First-principles data

- near-interfacial H_i defect in an a-SiO₂/a-InGaZnO₄ stack, z = 0.6 Å into a-SiO₂ (z = 0 at interface 2), nearest bonded atoms 1 O at q = +1 and 1 Si at q = -1: r2SCAN (remark: one site in one model; one charge is only metastable; its depth differs with its charge; the same calculation in HSE06 missed its lab check) (+1/-1) charge transition level above the VBM of amorphous InGaZnO₄ 2.37 eV